According to r²SCAN+SOC, Mg substituting for Ti in AuTi3C (No. 221) (1-in-21 replacement) has a density of states N(E) averaged over approximately EF ± 0.4 eV of 0.541 states/eV per atom.

At the r2SCAN level, Pt2Si3 (No. 194) shows a density of states N(E) averaged over approximately EF ± 0.4 eV of 0.262 states/eV per atom.

At the OFR2 level, neutral interstitial Au in AuPt3La4 (No. 25) (32-site supercell) shows a density of states N(E) averaged over approximately EF ± 0.4 eV of 0.729 states/eV per atom.

At the MN12-SX level, C substituting for B in CaBSi (No. 187) (12.5% C doping) shows a density of states N(E) averaged over approximately EF ± 0.4 eV of 0.275 states/eV per atom.

According to HSE03, a neutral missing Cu atom (next to 3 Al and 6 Y) in AlCuY (No. 189) (27-site supercell) has a density of states N(E) averaged over approximately EF ± 0.4 eV of 0.510 states/eV per atom.

According to r2SCAN, a neutral Ru-on-Nb antisite in Ru9MoNb2 (No. 123) (48-site supercell) has a density of states N(E) averaged over approximately EF ± 0.4 eV of 0.997 states/eV per atom.

According to r2SCAN, Zn substituting for Al (2-fold site) in Al5Rh (No. 140) (1-in-20 replacement) has a density of states N(E) averaged over approximately EF ± 0.4 eV of 0.315 states/eV per atom.

At the r2SCAN level, Sb substituting for In in indium monotelluride-II (6.25% Sb doping) (remark: doubtful: the k-mesh, or the interpolation on it, may be too coarse) shows a density of states N(E) averaged over approximately EF ± 0.4 eV of 0.434 states/eV per atom.

According to HSE06, C substituting for N (site 5 of 7) in Ti3Hf4N7 (No. 160) (14.3% C doping) has a density of states N(E) averaged over approximately EF ± 0.4 eV of 0.259 states/eV per atom.

At the SOGGA11 level, W substituting for In in L12 InPt3 (No. 221) (1-in-8 replacement) shows a density of states N(E) averaged over approximately EF ± 0.4 eV of 0.571 states/eV per atom.

According to HSE12s, Al3InZn4Sr2 (No. 21) has a density of states N(E) averaged over approximately EF ± 0.4 eV of 0.336 states/eV per atom.

At the PBEsol level, Y substituting for Sc (next to 2 Cu and 10 Si) in CuSc2Si3 (No. 69) (1-in-12 replacement) shows a density of states N(E) averaged over approximately EF ± 0.4 eV of 0.348 states/eV per atom.

At the r2SCAN level, AgRhLa2Mg4 (No. 38) shows a density of states N(E) averaged over approximately EF ± 0.4 eV of 0.568 states/eV per atom.

At the vdW-DF2 level, a neutral Rh-on-Sb antisite (site 3 of 3) in AuRh3La2Sb4 (No. 115) (30-site supercell) shows a density of states N(E) averaged over approximately EF ± 0.4 eV of 0.619 states/eV per atom.

According to MGGAC, a neutral Cr-on-Mo antisite in CrMoC (No. 156) (27-site supercell) has a density of states N(E) averaged over approximately EF ± 0.4 eV of 0.740 states/eV per atom.

At the PBEsol level, a neutral missing Sn atom in BiSnAg4 (No. 216) (24-site supercell) shows a density of states N(E) averaged over approximately EF ± 0.4 eV of 0.347 states/eV per atom.